Simulation summary

| Compound | Symmetry | Functional | Remark | Formation energy per atom [eV/atom] | lab value |
|---|---|---|---|---|---|
| ScAu6Zn | Cm | MACE-MPA-0 (machine-learned potential) | - | -0.32 | - |
| BeCd2SSe2 | Cm | PET-OMat-S+D3(BJ) (machine-learned potential) | - | -0.66 | - |
| MnFe5Ni2 | P42/mmc | DFT (r2SCAN) | - | 0.02 | - |
| FeCo3Ge | Cmcm | r2SCAN+rVV10 | - | -0.16 | - |
| Ta2In3 | P4/m | DFT (r2SCAN) | - | 0.21 | - |
| DyIrAl2 | Cmcm | DFT (PBEsol) | not the ground state | -0.81 | - |
| Pd3CuIn2 | P3m1 | optB88-vdW | doubtful: it includes the strain energy of another functional's geometry | -0.06 | - |
| ordered Au3In0.5Al0.5 | P4/mmm | SG4 | - | -0.17 | - |
| KSbSeTe | R3m | DFT (PBEsol) | - | -0.60 | - |
| KHSe | P21/m | RPA@r2SCAN | doubtful: it includes the strain energy of another functional's geometry | -0.82 | KHSe (R-3m): formation enthalpy = -35.9 kcal/mol, or -0.519 eV/atom (298 K) |
| CuAgCdGeSe2Te2 | P1 | DFT (r2SCAN) | - | -0.30 | - |
| MgIn2Ga | I-4m2 | rVV10 | doubtful: it includes the strain energy of another functional's geometry | 0.00 | - |